First-principles data

compound & space group & case & functional & remark & result \\
\hline
La$_{4}$PdPtSi$_{6}$ & C2 & - & OFR2 & - & cell volume per atom 21 A^3/atom \\
zinc blende CaO & - & - & HSE12s & doubtful: it includes the strain energy of another functional's geometry & total energy with respect to the NaCl-type structure 227.4 meV/atom \\
Ba$_{2}$SrMg & Cmmm & - & HSE06 & - & density of states within about 0.4 eV of the Fermi energy 1.041 states/eV per atom \\
Ba$_{2}$SeH$_{2}$ & I4/mmm & +0.5% isotropic strain within the (100) plane & PET-OMat-S+D3(BJ) (machine-learned potential) & - & lowest q = 0 optical phonon frequency ν$_{opt}$ (minus sign if imaginary) 67.80 cm^-1 \\